DFT results

crystal  symmetry  case  functional  result
MgO  Fm-3m  rhodium incorporated on the magnesium sublattice, charge 0, spin 1/2, about D4h symmetry, nucleus: Mg with 6 O at 2.09 to 2.10 Å, 4.22 Å from the atom with the most spin, mean of 4 alike  PBEsol on HSE06 geometries  ²⁵Mg quadrupolar coupling constant C_Q 1.34 MHz; net spin within the atom's Voronoi cell 0.001 electrons
corundum (Al2O3)  -  pair made of gallium incorporated on the aluminum sublattice and magnesium incorporated on the aluminum sublattice, charge +2, spin 3/2, about C1 symmetry, nucleus: Mg with 6 O at 1.89 to 2.22 Å, part of the defect, 3.25 Å from the atom with the most spin  HSE  ²⁵Mg quadrupolar coupling constant C_Q 14.9 MHz; EFG asymmetry parameter η 0.07; net spin within the atom's Voronoi cell -0.003 electrons